Calculated properties

| Crystal | Symmetry | System | Functional | Remark | Result |
|---|---|---|---|---|---|
| Fr₂LiAlF₆ | P3̄m1 | neutral F-site vacancy, 30-atom supercell | r2SCAN+D4 | - | net spin magnetic moment per cell 1 μ_B; maximum local spin moment 0.058 μ_B |
| La2FeAlO6 | I4/m | Ru substituting for Fe, 1 in 4 | DFT (r2SCAN) | not the ground state | net spin magnetic moment per cell 16 μ_B; maximum local spin moment 4.021 μ_B |
| La₂WO₆ | P2₁/c | substitutional Cl on the O site (site 2 of 3), Cl doping level: 4.17% | DFT (r2SCAN) | - | net spin magnetic moment per cell 1 μ_B |
| Ba₂BiInSe₅ | Cmc2₁ | substitutional Ti on the Bi site, Ti doping level: 16.7% | DFT (r2SCAN) | - | net spin magnetic moment per cell 1 μ_B; maximum local spin moment 0.863 μ_B |
| TiSi₇C₈ | P3m1 | substitutional N on the C site (site 4 of 8), N doping level: 4.17% | MN15-L | doubtful | net spin magnetic moment per cell 1 μ_B; maximum local spin moment 0.205 μ_B |
| ScVP₂O₈ | C2/m | neutral native vanadium interstitial, 36-atom supercell | vdW-DF2 | - | net spin magnetic moment per cell 11 μ_B; maximum local spin moment 2.567 μ_B |
| Ga8Te3Se3S2 | Cm | neutral Ga vacancy (site 5 of 8), 32-atom cell | HSE06+D3(BJ) | doubtful | net spin magnetic moment per cell 0.500 μ_B; maximum local spin moment 0.188 μ_B |
| cubic SrTiO₃ | Pm3̄m | substitutional W on the Ti site, on 1 of 8 sublattice sites | r2SCAN+rVV10 | doubtful: the moment doesn't fit the electron count, so bands are partly filled on this k-mesh | net spin magnetic moment per cell 1.332 μ_B; maximum local spin moment 0.240 μ_B |
| Li₂VGeO₅ | P4/nmm | substitutional Mg on the Li site, Mg doping level: 25% | optB88-vdW | - | net spin magnetic moment per cell 3 μ_B; maximum local spin moment 1.390 μ_B |
| NaBC | P6₃/mmc | substitutional Sr on the Na site, Sr doping level: 7.14% | mTASK | doubtful | net spin magnetic moment per cell 0.125 μ_B; maximum local spin moment 0.016 μ_B |
| Mn6ZnGeN2 | P4/mmm | Co substituting for Zn, 1 in 4 | HSE12s | - | net spin magnetic moment per cell 100.2 μ_B; maximum local spin moment 3.923 μ_B |
| zinc blende InP | - | neutral In-site vacancy, 32-atom supercell | DFT-PBEsol | doubtful: the moment doesn't fit the electron count, so bands are partly filled on this k-mesh | net spin magnetic moment per cell 1.889 μ_B; maximum local spin moment 0.183 μ_B |
| CrPSe₄ | P1̄ | neutral Li at an interstitial site, 36-atom supercell | DFT (LDA) | - | net spin magnetic moment per cell 18.93 μ_B; maximum local spin moment 3.363 μ_B |
| In₅GaNAs₅ | P1 | neutral As-site vacancy (site 4 of 5), 24-atom supercell | DFT (r2SCAN) | doubtful | net spin magnetic moment per cell 0.438 μ_B; maximum local spin moment 0.035 μ_B |
| Cd3InGaO6 | R3m | N substituting for O (site 5 of 6), 16.7% N | DFT (LDA) | - | net spin magnetic moment per cell 1 μ_B; maximum local spin moment 0.880 μ_B |
| In₃Al₃PAs₅ | Pm | substitutional Si on the As site (site 3 of 5), on 1 of 10 sublattice sites | DFT (r2SCAN) | doubtful: the moment doesn't fit the electron count, so bands are partly filled on this k-mesh | net spin magnetic moment per cell 0.555 μ_B; maximum local spin moment 0.121 μ_B |